Q: What does HSE06 hybrid DFT give for monoclinic CsTiSe2 [C2/c, #15] ((100)-plane biaxial strain: -1%)?
A: The theoretical band gap is 1.89 eV.

Task: estimate the WC result for AgRbLi2Te2 [P4mm].
Answer: theoretical band gap 0.00 eV

Task: estimate the SCAN0 result for trigonal Sn2PtS3Se3 [P3m1, #156].
Answer: theoretical band gap 1.84 eV

Task: estimate the PBEsol+DMFT result for L12 TaCo3 [Pm-3m, #221] ([001], [110] shear strain component = +0.75%).
Answer: theoretical band gap 0.00 eV

Task: estimate the r2SCAN meta-GGA result for orthorhombic FeGa2 [Fddd, #70] (lattice parameters set to FeAl2 values).
Answer: theoretical band gap 0.27 eV

Task: estimate the MS1 result for B2 IrAl [Pm-3m, #221].
Answer: theoretical band gap 0.00 eV

Task: estimate the DFT (PBEsol) result for orthorhombic ZrNbSiGe [Pmmm, #47] ((100)-plane biaxial strain: -0.5%).
Answer: theoretical band gap 0.00 eV

Task: estimate the HSE06 hybrid DFT result for AgCuCoSn [Pmmm].
Answer: theoretical band gap 0.00 eV